- Pd3In2 [P-3m1]: HSE06 hybrid DFT density of states within about 0.2 eV of the Fermi level 0.345 states/eV per atom
- rock-salt SnAs [Fm-3m]: r2SCAN meta-GGA density of states within about 0.2 eV of the Fermi level 0.306 states/eV per atom, mean Fermi velocity 15.21 10⁵ m/s
- AsTe [Fm3̄m, no. 225]: PBEsol+SOC density of states within about 0.2 eV of the Fermi level 0.504 states/eV per atom, mean Fermi velocity 15.16 10⁵ m/s
- L12 TiRh₃: DFT-LDA density of states within about 0.2 eV of the Fermi level 0.897 states/eV per atom, mean Fermi velocity 4.164 10⁵ m/s
- hafnium titanium tungsten nitride (HfTi₂W₂N₅) [R3m, no. 160]: HSE06 hybrid DFT density of states within about 0.2 eV of the Fermi level 0.352 states/eV per atom
- TaPtS4 [P2/m]: r2SCAN meta-GGA density of states within about 0.2 eV of the Fermi level 0.529 states/eV per atom
- Nb₂ZrS₄Te₂ [P3̄m1, no. 164]: rev-vdW-DF2 density of states within about 0.2 eV of the Fermi level 0.624 states/eV per atom
- zirconium titanium hafnium germanide (Zr₃TiHf₂Ge₄) [Amm2, no. 38]: rev-vdW-DF2 density of states within about 0.2 eV of the Fermi level 0.804 states/eV per atom